Calculated properties

## Rb3SbO4 (space group Imm2, orthorhombic)
DFT (PBEsol) results
E_f: -1.55 eV per atom

## zinc blende titanium carbide
hybrid DFT (HSE06) results
remark: doubtful: it includes the strain energy of another functional's geometry
E_f: -0.30 eV per atom
experiment: TiC (NaCl type, Fm-3m): formation enthalpy -0.95401 eV/atom (298 K)

## InLa3Ba3O9 (space group R3, rhombohedral)
DFT (r2SCAN) results
E_f: -3.05 eV per atom

## PbTiSe (space group P4/nmm, tetragonal)
BEEF-vdW results
E_f: -0.18 eV per atom

## Al8PAs4Sb3 (space group R3m, rhombohedral)
DFT (PBEsol) results
E_f: -0.28 eV per atom

## HNiTe2 (space group Pmn21, orthorhombic)
PET-OMat-S (machine-learned potential) results
remark: doubtful: it includes the strain energy of another functional's geometry
E_f: -0.03 eV per atom

## PbSnCaSrTe4 (space group P2/m, monoclinic)
PET-MAD-S 1.6 (machine-learned potential) results
E_f: -1.16 eV per atom

## Al5PtCo2Ir2 (space group C2/m, monoclinic)
DFT (PBEsol) results
E_f: -0.77 eV per atom

## Ir7Sn (space group Fm-3m)
PET-MAD-S 1.6 (machine-learned potential) results
E_f: 0.00 eV per atom

## AgCu2Ga (space group P4/mmm, tetragonal)
PET-OMat-S (machine-learned potential) results
E_f: -0.01 eV per atom

## AlNi2Pd (space group P4/mmm, tetragonal)
PET-OMat-S (machine-learned potential) results
E_f: -0.47 eV per atom

## CuZrMg (space group P4/nmm, tetragonal)
PET-OMat-S (machine-learned potential) results
E_f: -0.12 eV per atom